Computed values

Within HSE06@PBE, B<sub>2</sub>HfO<sub>5</sub> (No. 14) ([001]–[010] shear strain: +6.75%) is found to have a computed minimum direct energy gap of 6.465 eV.
GaBP2 (P3m1) (+0.5% biaxial strain in the (0001) plane) was studied in PET-OMat-S (machine-learned potential), where its strain energy equals 0.587 meV per atom and its mean in-plane stress (negative in compression) equals 1.128 GPa.
InGaAs<sub>2</sub> (No. 5) (C2 configuration) was studied in PBE+D3 (remark: doubtful: it includes the strain energy of another functional's geometry), where its formation energy per atom equals -0.28 eV/atom.
Within r2SCAN meta-GGA, Ni7PbO12 (R-3) is found to have a magnetic moment of 0.40 μB per atom.
Within mBJ, Y<sub>3</sub>Si<sub>6</sub>N<sub>11</sub> (No. 100) (-1% [001] uniaxial strain) is found to have an effective mass of electrons of 2.15 m_0.
Within PET-MAD-S 1.6 (machine-learned potential), Na2TiMoO6 (P4/mmm) is found to have a lowest optical phonon frequency at Γ (imaginary shown as negative) of -216.8 cm-1.
TlO<sub>4</sub>Cl (No. 216) (+1.5% (110) biaxial strain) was studied in DFT-LDA (remark: doubtful), where its orientationally averaged effective hole mass (harmonic average) equals 2.290 m_0.
Cu<sub>5</sub>CdVO<sub>6</sub> (No. 9) was studied in r2SCAN meta-GGA, where its magnetic moment equals 0.00 μB per atom.